Simulation summary

Q: What does PET-OMAD-S (machine-learned potential) give for the (010) facet of Ti₃Cu₂Al₄ (No. 12) (d_slab = 8.5 Å)?
A: The specific surface energy is 1.76 J/m2.

Q: What does GGA-PBEsol give for the (110) surface of ZrAg4 (I4/m) (4.6 Å film)?
A: The specific surface energy is 1.37 J/m2.

Task: estimate the GGA-PBEsol result for the (001) surface of Ag2Se (Pnma) (13.8 Å film).
Answer: specific surface energy 0.36 J/m2

Task: estimate the HISS result for the (100) facet of NbMoN (No. 129) (d_slab = 6.1 Å) (remark: doubtful: it includes the strain energy of another functional's geometry).
Answer: specific surface energy 3.51 J/m2

Task: estimate the GGA-PBEsol result for the (001) surface of Co2Ni8Zn (C2/m) (10.6 Å film).
Answer: specific surface energy 2.96 J/m2

Q: What does SCAN+rVV10 give for the (100) surface of Zr2Rh2Ag (P4/mbm) (11.2 Å film) (remark: doubtful: it includes the strain energy of another functional's geometry)?
A: The specific surface energy is 2.17 J/m2.

Q: What does r²SCAN+D3(BJ)-ATM give for the (110) surface of CaCuO2 (Cmmm) (13.5 Å film)?
A: The specific surface energy is 1.52 J/m2.

Task: estimate the TPSS result for the (001) facet of low-cristobalite BeF₂ (d_slab = 6.6 Å) (remark: doubtful: it includes the strain energy of another functional's geometry).
Answer: specific surface energy 0.71 J/m2

Task: estimate the r²SCAN result for the (110) facet of Fe₂AgAl₃ (No. 123) (d_slab = 8.1 Å) (remark: doubtful: it includes the strain energy of another functional's geometry).
Answer: specific surface energy 1.55 J/m2

Q: What does r²SCAN give for the (100) facet of BeHg₂Te₃ (No. 36) (d_slab = 13.1 Å)?
A: The specific surface energy is 0.13 J/m2.

Task: estimate the SevenNet-0 (machine-learned potential) result for the (110) surface of TaRuCoZn (F-43m) (8.5 Å film).
Answer: specific surface energy 1.68 J/m2

Q: What does SevenNet-0 (machine-learned potential) give for the (100) facet of CrCoPt₂ (No. 139) (d_slab = 5.6 Å) (remark: not the ground state)?
A: The specific surface energy is 2.06 J/m2.

Task: estimate the HSEsol result for the (100) facet of HfZr₂N (No. 36) (d_slab = 8.0 Å) (remark: doubtful: it includes the strain energy of another functional's geometry).
Answer: specific surface energy 2.36 J/m2

Task: estimate the SevenNet-0 (machine-learned potential) result for the (010) facet of CuCd₂GaS₄ (No. 8) (d_slab = 5.8 Å).
Answer: specific surface energy 0.28 J/m2

Task: estimate the PET-OMat-S (machine-learned potential) result for the (110) facet of B2 CaPd (d_slab = 12.3 Å).
Answer: specific surface energy 0.65 J/m2

Task: estimate the GGA-PBEsol result for the (110) facet of MgLa₂Zn (No. 225) (d_slab = 10.7 Å).
Answer: specific surface energy 0.86 J/m2

Task: estimate the GGA-PBEsol result for the (001) facet of RbAuSeS₂ (No. 15) (d_slab = 13.7 Å).
Answer: specific surface energy 0.12 J/m2

Task: estimate the LDA result for the (010) surface of PdNiTe (Pnma) (9.4 Å film) (remark: doubtful: it includes the strain energy of another functional's geometry).
Answer: specific surface energy 1.25 J/m2

Task: estimate the HISS result for the (100) surface of Cd2Zn3S4Se (Imm2) (7.9 Å film) (remark: doubtful: it includes the strain energy of another functional's geometry).
Answer: specific surface energy 0.44 J/m2

Task: estimate the HSEsol result for the (001) surface of ScPtIn2 (Cmcm) (3.8 Å film) (remark: doubtful: it includes the strain energy of another functional's geometry).
Answer: specific surface energy 1.53 J/m2

Q: What does r²SCAN give for the (10-10) surface of LuIrSn (P-62m) (6.4 Å film)?
A: The specific surface energy is 1.57 J/m2.

Task: estimate the HSE result for the (010) surface of La2RuFeSi4 (Amm2) (10.5 Å film) (remark: doubtful: it includes the strain energy of another functional's geometry).
Answer: specific surface energy 1.34 J/m2

Q: What does GGA-PBEsol give for the (112̄0) facet of InGaAl₃P₅ (No. 160) (d_slab = 3.9 Å)?
A: The specific surface energy is 0.71 J/m2.

Task: estimate the vdW-DF3-opt2 result for the (001) facet of Al₂GeO₅ (No. 63) (d_slab = 9.4 Å) (remark: doubtful: it includes the strain energy of another functional's geometry).
Answer: specific surface energy 1.65 J/m2